DFT results

Crystal  Symmetry  System  Theory  Remark  Result
amorphous InGaZnO_x (In/Ga/Zn molar ratio 5/1/6)  -  O atom (neighbours In at 2.14 Å (which has 5 O), In at 2.14 Å (5 O), In at 2.20 Å (5 O), Zn at 2.33 Å (4 O); 2.58 Å from the defect) at an O vacancy holding two H (charge 0; as two H on metals; the missing O was bonded to 3 In; nearest metals In at 2.0 Å, In at 2.4 Å, In at 2.5 Å, In at 2.6 Å and In at 3.1 Å)  HSE06 ΔSCF on r²SCAN geometries  not checked against measurements; a learned potential made the glass; includes a lasting rearrangement of the glass  O 1s core-level shift (CLS) from the mean O binding energy in the pristine film 0.07 eV
single Ru atom on freestanding 1H-MoSe₂ monolayer with an Se divacancy formed by removing the top and bottom Se atoms of one column  -  at its adsorption site  r²SCAN+rVV10  -  net Bader charge of Ru 0.02 e; m_Hirshfeld(Ru) 1.83 Bohr magnetons; total spin magnetic moment 2 Bohr magnetons; shortest ruthenium–molybdenum distance 2.56 Å
non-polar Pbcn phase of HfO₂ with 3.12% of the cations replaced by C  -  zero pressure, one Hf₃₁CO₆₄ SQS  r²SCAN+rVV10  -  mean net Bader charge of C 2.36 e; mean net Bader charge of Hf 2.73 e; mean net Bader charge of O -1.36 e
reduced-density amorphous InGaZnO₄ (ρ = 4.75 g cm⁻³)  -  In atom (bonded to 5 O at 2.05 to 2.29 Å), quenched structure 6, no defects  LAK on r²SCAN geometries  such values missed their lab check, which had only other elements; a learned potential made the glass  ¹¹⁵In quadrupolar coupling constant C_Q 250 MHz
beta-Si3N4  P63/m  Ge on Si's site next to a vacancy of N, on the N site with 3 Si neighbours at a mean 1.74 Å, net spin 0 μB at charge +1 and 1 μB at charge 0, in a metastable form at charge 0  HSE06  -  (1+/0) thermodynamic transition level above the valence band edge 3.45 eV; (1+/0) thermodynamic transition level below the conduction band edge 2.31 eV
amorphous oxide of In and Ga in the atomic ratio 1:5  -  In atom (bonded to 5 O; 3.82 Å from the defect) at an O vacancy (charge +2; the missing O was bonded to 3 Ga; nearest metals Ga at 1.7 Å, Ga at 2.1 Å, Ga at 2.2 Å, Ga at 2.4 Å and Ga at 3.2 Å)  r2SCAN  such values missed their lab check, which had only other elements; a learned potential made the glass  ¹¹⁵In quadrupolar coupling constant C_Q -288 MHz; asymmetry parameter of the nuclear quadrupole interaction 0.70
4H-SiC  P63mc  C on Si's site next to a vacancy of Si, 4H polytype, charge -3, spin 1/2, on the hexagonal site of Si and the quasi-cubic site of Si, about Cs symmetry, nucleus: C with 1 C at 1.67 Å and 3 Si at 1.92 to 1.94 Å, 2.6 Å from the atom with the most spin, mean of 2 alike  HSE06  -  A(¹³C) principal value (smallest in magnitude) 14.2 MHz; middle principal component of the carbon-13 HFC tensor (ordered by magnitude) 14.3 MHz; ¹³C hyperfine principal value A_zz (largest in magnitude) 19.7 MHz; core-polarization contribution to the ¹³C isotropic hyperfine coupling constant -1.18 MHz
Si(100)(2×1) with two F atoms per dimer (one on each Si)  -  etch step (*Ge)2(*SiF)SiF + HF(g) → (*Ge)(*SiF)SiF2 + *GeH (HF breaking the Si-Ge back bond; Ge in place of two of the site's Si neighbours), simulation cell of 1.18 nm²  r²SCAN+rVV10  its k-points omit Γ, so the gap may be too wide  energy of the highest occupied state of the initial slab, referenced to vacuum -6.71 eV; slab LUMO energy vs. vacuum before the reaction step -5.28 eV
Si₃₆N₂₂C₂₈H₅₄ model of a-SiCN:H at 39 at% H  -  reaction Si-N + HCl → Si-Cl + H-N of one molecule with one Si-N bond, at one 1.77 Å bond picked as typical, with the attacked Si bonded to 1 N and 3 C, and the leaving N to 3 Si at angles of 113° and 119° to the bond, at the transition state  r²SCAN+rVV10  the glass is a bond-switching model; the highest of 2 saddles  distance of the departing nitrogen atom from the attacked silicon atom 2.45 Å; internuclear distance r between the attacked silicon and the chlorine of the attacking molecule 2.53 Å; separation between the incoming molecule's Cl and the transferred H 1.94 Å; distance between the leaving N and the transferred H 1.04 Å
amorphous InGaZnO_x (In/Ga/Zn molar ratio 1/3/6)  -  Ga atom (bonded to 4 O; to 5 O without the defect; 3.73 Å from the defect) at an O vacancy holding one H (charge +1; as H on metal; the missing O was bonded to 2 In, 1 Ga and 1 Zn; nearest metals In at 1.8 Å, Zn at 2.2 Å, Ga at 2.2 Å, In at 2.5 Å and Zn at 3.4 Å)  r2SCAN  not checked against measurements; a learned potential made the glass; includes a lasting rearrangement of the glass; without the cell's charged background, about 0.2 eV higher per unit of positive charge; with the core hole its sign may differ  Ga 1s XPS binding energy shift (initial-state approximation) referenced to the mean of all Ga sites in the defect-free film 0.01 eV; defect-induced initial-state shift in the Ga 1s binding energy of the same atom 0.26 eV
the reaction Mo(C6H6)(CO)3(g) + 3 N2O(g) → Mo(s) + C6H6(g) + 3 CO2(g) + 3 N2(g)  -  -  r²SCAN+rVV10//rev-vdW-DF2  this method missed its lab check, putting depositions too far uphill  E_elec(products) − E_elec(reactants) -8.47 eV; thermodynamic driving force as ΔG of reaction at 200 °C, each gas at 1 bar -10.47 eV; thermodynamic driving force as ΔG of reaction at 300 °C, each gas at 1 bar -10.86 eV; thermodynamic driving force as ΔG of reaction at 400 °C, each gas at 1 bar -11.25 eV
N on O's site in amorphous Ga-Zn oxide (Ga:Zn = 1:1)  -  at an O site originally bonded to Ga at 1.92 Å, Ga at 1.96 Å, Zn at 2.00 Å, Zn at 2.21 Å, Fermi level at the conduction band minimum, against ½N2 and ½O2  HSE06  a learned potential made the glass; not checked against measurements, and a related check on crystals missed; one site in one model  E_f (q = +1) 6.81 eV; E_f (q = -1) 3.13 eV
clean W(110)  -  tetrakis(dimethylamido)hafnium adsorbed on a full inhibitor layer of methoxytrimethylsilane (bound by SiMe3(OMe) → SiC4H11O* + ½ H2; 2.7 per nm²), A = 1.48 nm² per cell  transition-state theory on r²SCAN+rVV10  not checked against measurements; with estimated vibrations  decadic logarithm of the molecular desorption rate constant in s⁻¹ at 150 °C 12.5
MoO(NH₂)Cl₃* decomposition to MoO(NH)Cl₃* + H* over Mo/N-terminated β-Mo₂N(001)  -  -  harmonic transition-state theory on rev-vdW-DF2  this method missed its lab check on barriers  log₁₀ of the forward rate constant k_f (s⁻¹) at 200 °C -1.4; log₁₀ of the forward rate constant k_f (s⁻¹) at 300 °C 1.2; log₁₀ of the forward rate constant k_f (s⁻¹) at 400 °C 3.1; log10(k_rev/s⁻¹) at 300 °C, per site at unit coverages 1.4
the transition state of the gas-phase ligand exchange VOCl3 + AlH3 → VH(O)Cl2 + AlH2Cl  -  singlet path  ωB97X-D3(BJ)  -  r(V–Cl) for the bond being broken 2.22 Å; order of the breaking vanadium-chlorine bond from Mayer analysis 1.05; r(Al–H) for the bond being broken 2.08 Å; order of the breaking aluminum-hydrogen bond from Mayer analysis 0.16; V-H distance (forming bond) 1.62 Å; Mayer bond order of the forming V-H bond 0.75
SiF₃⁻ formation through loss of neutral NH₂ in DEA to gaseous SiF₃(NH₂)  -  -  PBE0-D3(BJ)//ωB97X-D3(BJ)  not checked against measurements  thermodynamic energy threshold E_thr at 0 K 2.61 eV
reaction Ru(C6H6)(chd)* → Ru(cyclo[CH2CHCHCHCHCH])(C6H6)* + H* on Ru(10-15)  -  chd: 1,3-cyclohexadiene  RPBE//rev-vdW-DF2  DFT didn't follow the whole path  forward barrier E_a,fwd, referenced to the adsorbed reactant 0.61 eV; E_TS − E(gas-phase reactant) -0.41 eV
gaseous GeCl2(PMe3)  -  name: dichloro(trimethylphosphine)germanium  ωB97M-V without VV10//ωB97X-D3(BJ)  not checked against measurements  α_iso (static, electronic) 19.1 Å^3
low quartz (silica)  -  substitutional phosphorus on the silicon site, total spin moment of 0 μB in the +1 charge state and 1 μB in the 0 charge state  DD-r²SCAN  one charge is never the lowest (negative U); the carrier changes its orbital on the way; from an extrapolated curve; such barriers missed their lab check, and real ones can be far lower  ΔE_b for electron capture, q = +1 (classical, from potential energy curves along the configuration coordinate) 0.31 eV; nonradiative electron capture barrier in the Marcus approximation, charge state +1 before capture 0.24 eV; ΔE_b for h⁺ capture (Marcus), initial charge state 0 0.85 eV
isolated H⁰–Cs⁰ atom pair  -  b = 0 trajectory on the lowest electronic state found, as a function of relative translational energy  scalar-relativistic r²SCAN  not checked against measurements  r_min at 1 eV 1.577 Å; r_min at 3 eV 1.414 Å; r_min at 10 eV 1.135 Å; r_min at 30 eV 0.855 Å; r_min at 100 eV 0.580 Å; r_min at 300 eV 0.3728 Å
cubic gallium arsenide  -  vacancy–copper defect pair (V(As)–Cu(Ga)), most stable geometry for each charge state  DD-r²SCAN  -  algebraically smallest eigenvalue of P_ij, the elastic dipole tensor, in the -1 charge state with E_F at the valence-band edge (positive if the crystal expands) -12.9 eV; median eigenvalue of P_ij for q = -1 and E_F = E_v (positive = lattice expansion) -5.6 eV; largest principal value of the elastic dipole tensor in charge state -1 with the Fermi level at the VBM (positive for lattice expansion) -2.2 eV
the gas-phase reaction Zn(C2H5)I → ZnHI + C2H4  -  -  transition-state theory on r²SCAN-D4//PBE0-D3(BJ) with Lindemann falloff  the same calculation in ωB97M-V missed its lab check on main-group rates  log10(k_uni/s⁻¹) at 300 °C, 100 Pa N₂ buffer gas -4.9
Ba-doped anatase TiO₂ with 1 Ba on the Ti sublattice and 2 H at interstitial sites per 8 f.u.  -  most stable of the configurations tested, unstressed, monoclinic Cm  r²SCAN+rVV10  not checked against measurements  average bond length at the Ti sites 1.934 Å; effective CN of Ti atoms 5.6; average bond length at the Ba sites 2.608 Å; effective CN of Ba atoms 5.9; average bond length at the H sites 0.967 Å; effective CN of H atoms 1
Cu₂O(100) with bridging OH at an areal density of 5.6/nm², standing in for copper's native oxide  -  reaction WF6 → WF5* + F* (with one of the surface's OH pulled off it and onto the W in the product's settled form, so that the unit has no bond to the surface), A = 1.43 nm² per cell  r²SCAN+rVV10  -  transition-state Bader charge of the reacting Cu atom 0.64 e; transition-state Bader charge of the reacting O atom -1.17 e; transition-state Bader charge of the reacting W atom 3.23 e; transition-state Bader charge of the reacting F atom -0.74 e